{"compound": "CdMnTe2", "space_group": "Cm", "system": "+2.25% shear strain between [100] and [010]", "method": "DFT-PBEsol", "remark": "doubtful", "CBM effective mass [m₀]": 1.22}
{"compound": "ordered CdS₀.₆Se₀.₄", "space_group": "R3m", "system": "uniaxial strain ε = +1.5% along [0001]", "method": "DFT-PBEsol", "CBM effective mass [m₀]": 0.08}
{"compound": "NbVO₅", "space_group": "Cm", "system": "ε_biax = +3% in the (001) plane, all other strains zero", "method": "DFT-PBE", "remark": "doubtful", "CBM effective mass [m₀]": 3.47}
{"compound": "CSiO₄", "space_group": "P2₁", "method": "SCAN", "CBM effective mass [m₀]": 0.57}
{"compound": "CdZnSSe", "space_group": "P3m1", "system": "on the lattice of MgZnSSe", "method": "DFT-PBEsol", "CBM effective mass [m₀]": 0.11}
{"compound": "α-germanium(II) telluride", "space_group": "R3m", "system": "ε_biax = +1.5% in the (0001) plane", "method": "DFT-PBEsol", "remark": "doubtful", "CBM effective mass [m₀]": 0.18}
{"compound": "dirhodium trioxide", "space_group": "R-3c", "system": "ε_biax = +1% in the (10-10) plane", "method": "DFT-PBE", "CBM effective mass [m₀]": 2.51}
{"compound": "lanthanum yttriate", "space_group": "P3m1", "method": "DFT-PBE", "CBM effective mass [m₀]": 1.02}